[ωB97M-V//r2SCAN+rVV10] α-cristobalite SiO2(101) with an F coverage of 4.9 nm⁻², ligand transfer F* + AlCl2(CH3) → Cl* + AlFCl(CH3), which hands Cl to a top Si atom (originally bonded to 3 O and 1 F), periodic surface cell, 1.63 nm² in area (remark: r2SCAN+rVV10 missed its lab check on barriers; a higher saddle may lie on the way): forward activation barrier starting from the adsorbed reactant = 0.89 eV, TS energy relative to separated reactants = 0.22 eV, ETS − E_products(ads) = 0.27 eV, largest cumulative energy rise from any state to a later one on the reaction and desorption pathway = 0.94 eV